Calculated properties

formula & space group & case & method & result & experimental value \\
\hline
K2Al(SO4)F3 & Pbcn & - & r²SCAN shifted to the HSE06 gap & n$_∞$ 1.47; electronic contribution to the dielectric constant 2.18; refractive index at 589 nm 1.48; Δn(λ → ∞) 0.009; birefringence at a wavelength of 589 nm 0.010; reciprocal dispersive power 100 & K2Al(SO4)F3 (phase not stated): refractive index 1.445 (at 589 nm, only one index listed) \\
RhAgZn$_2$ & P4/mmm, tetragonal & - & r2SCAN meta-GGA & ρλ product along the least favorable axis 20.2 ×10⁻¹⁶ Ω m² & - \\
Sr2AuGeSi2 & Fmmm & - & r2SCAN meta-GGA & N_4d(E$_F$) of Sr in states/(eV·Sr atom) 0.14; N_5d(E$_F$) of Au in states/(eV·Au atom) 0.020; N_4s(E$_F$) of Ge in states/(eV·Ge atom) 0.001; N_4p(E$_F$) of Ge in states/(eV·Ge atom) 0.079; N_3p(E$_F$) of Si in states/(eV·Si atom) 0.11 & - \\
Sn$_7$Cl$_2$F$_{12}$ & P$\bar{6}$, hexagonal & Mössbauer signal from 119Sn nuclei & r2SCAN meta-GGA & mean IS (vs. CaSnO$_3$ or SnO$_2$) 4.18 mm/s & - \\